First-principles data

GaTe (gallium telluride) (space group R3m, No. 160) / DD-r2SCANH with spin-orbit coupling / excess of the least direct gap over the band gap by DD-r2SCANH: 0.52 eV
pyrite-type GeN2 (space group Pa-3) / DD-r2SCANH with spin-orbit coupling / excess of the least direct gap over the band gap by DD-r2SCANH: 0.51 eV
SrLa2O3S (space group R3m, No. 160) / DD-r2SCANH with spin-orbit coupling / excess of the least direct gap over the band gap by DD-r2SCANH: 0.35 eV
Cu2Mg10Zn13Te24 (copper magnesium zinc telluride) (space group Pm, No. 6) / DD-r2SCANH with spin-orbit coupling / excess of the least direct gap over the band gap by DD-r2SCANH: 0.00 eV
Ca2ThF6 (space group P63/mmc) / DD-r2SCANH with spin-orbit coupling / excess of the least direct gap over the band gap by DD-r2SCANH: 0.05 eV
RbCu3Se2 (rubidium copper selenide) (space group P-3m1, No. 164) / DD-r2SCANH with spin-orbit coupling / excess of the least direct gap over the band gap by DD-r2SCANH: 0.23 eV
BaGeF6 (space group R-3m) / DD-r2SCANH with spin-orbit coupling / excess of the least direct gap over the band gap by DD-r2SCANH: 0.00 eV
Sr2P7Br (space group P2_13, No. 198) / DD-r2SCANH with spin-orbit coupling / excess of the least direct gap over the band gap by DD-r2SCANH: 0.03 eV
Cu2Cd2Zn5GeS10 (space group Pmm2, No. 25) / DD-r2SCANH with spin-orbit coupling / excess of the least direct gap over the band gap by DD-r2SCANH: 0.00 eV
Cs2GaTaSe4S (space group P2_1, No. 4) / DD-r2SCANH with spin-orbit coupling / excess of the least direct gap over the band gap by DD-r2SCANH: 0.00 eV
Sr4Ti4Ge5O22 (space group P21/c) / DD-r2SCANH with spin-orbit coupling / excess of the least direct gap over the band gap by DD-r2SCANH: 0.00 eV
Mg6Ga2As2Se5 (space group R-3m) / DD-r2SCANH with spin-orbit coupling / excess of the least direct gap over the band gap by DD-r2SCANH: 1.54 eV
boron subarsenide (B6As) / DD-r2SCANH with spin-orbit coupling / excess of the least direct gap over the band gap by DD-r2SCANH: 0.18 eV
rocksaline MgWN2 / DD-r2SCANH with spin-orbit coupling / excess of the least direct gap over the band gap by DD-r2SCANH: 0.58 eV
MgPtMoO6 (magnesium platinum molybdenum oxide) (space group P312, No. 149) / DD-r2SCANH with spin-orbit coupling / excess of the least direct gap over the band gap by DD-r2SCANH: 0.00 eV
BeInAlSiP4 (space group I-4) / DD-r2SCANH with spin-orbit coupling / excess of the least direct gap over the band gap by DD-r2SCANH: 0.00 eV